{"formula": "N at the Σ3 (112)[1-10] symmetric tilt grain boundary in fcc Rh", "case": "one solute atom per 0.71 nm²", "xc": "DFT (r2SCAN)", "remark": "not checked against measurements", "interstitial-solute surface segregation energy, bulk Rh reference, as-cleaved solute position (negative for favorable segregation) [eV]": -1.80}